{"compound": "bcc Ta", "system": "migration of the Co_Ta–V_Ta pair, path: the lowest for long-range travel", "method": "PBEsol", "remark": "this method missed its lab check", "migration barrier at a hydrostatic volume change of +1.5% [eV]": 1.577, "migration barrier at +2% biaxial strain in the (110) plane in the most favourable orientation [eV]": 1.495, "migration barrier at -1% strain under uniaxial stress along [100] in the most favourable orientation [eV]": 1.637, "migration barrier at +1% strain under uniaxial stress along [100] in the most favourable orientation [eV]": 1.622}